First-principles data

Formula; Case; Functional; Remark; Result
fluorinated monoclinic HfO2(001), with 7.6 bridging F per nm²; recoil ejection of F from the surface, kick 25° from the outward normal at a random open azimuth to the F atom, which has 2 F-Hf bonds to the surface and is outermost, 1.06 nm² cell at 0 K; HSE06 on r2SCAN geometries; not checked against measurements; energy required to fully detach neutral F without re-optimisation of any atomic positions 7.09 eV
bare W(110); ordered monolayer of the carboxylic acid C11H5F17O2 (R-COOH → RCOO* + ½ H2, R = 1H,1H,2H,2H-perfluorodecyl); r2SCAN+rVV10 on rev-vdW-DF2 geometries; "this kind of calculation missed its lab check; at one density or more, a carboxylate has bent over, and binds through its carbon too"; molecular areal density of lowest energy per molecule (candidates 2.36, 2.83 and 3.54) 2.36 molecules/nm²
bare NiSi(010), in the setting Pnma, whose b is the shortest axis; Cl atom (bonded to Si of the surface) of reacted MoOCl4 (split into Cl3MoO (on Ni and Si) and Cl (on Si)), coverage 0.89 per nm²; r2SCAN ΔSCF on r2SCAN+rVV10 geometries; "not checked against measurements; the thin slab distorts; the surface is metastable, as it has a lower form; other products may be lower"; "Cl 2p3/2 binding energy shift relative to Cl bonded to Mo in gas-phase MoOCl4 (work function of the adsorbate-free surface added) -2.69 eV; ΔBE_initial(Cl 2p3/2) vs. Cl bonded to Mo in MoOCl4(g), with Φ of the adsorbate-free surface added -0.80 eV; final-state contribution to the Cl 2p3/2 core-level shift relative to Cl bonded to Mo in gas-phase MoOCl4, with the work function of the adsorbate-free surface added -1.89 eV"
bare, unpassivated (110) RuAl; "surface Ru atom (bonded to 6 Al and 4 Ru, and to N and Si of the adsorbate; 0.2 Å above the adsorbate-free surface's top heavy atom; one of 2 alike) beside intact adsorbed SiH2(NMe2)2, adsorption density 1.00 nm⁻²"; r2SCAN+rVV10; at best metastable, as a reacted form is lower; "shortest Ru–Al bond length 2.58 angstrom; max. Ru-Al bond distance 2.75 angstrom; smallest bond length d(Ru–Ru) 2.91 angstrom; maximum bond distance r_max(Ru–Ru) 3.14 angstrom; length of the Ru-N bond to the adsorbed species 2.17 angstrom; length of the Ru-Si bond to the adsorbed species 2.62 angstrom"